According to rev-vdW-DF2, Ru(C2H5)Cp(CO)2 adsorbed on Ru(0001) precovered with 5.0 C2H5 per nm² (1.59 nm² cell) (remark: the layer rearranges into a higher form than its reference, and a lower one may exist; the search may have missed a lower arrangement of the layer) has a shortest bond from adsorbate Ru to surface Ru of 2.88 angstrom, a shortest adsorbate-to-substrate C–Ru bond distance of 2.12 angstrom, a shortest adsorbate-to-substrate O–Ru bond distance of 2.12 angstrom, a maximum Ru-C bond length within the adsorbate of 2.34 angstrom, a d_max(C-C) within the adsorbate of 1.52 angstrom and a maximum C-O bond length within the adsorbate of 1.28 angstrom.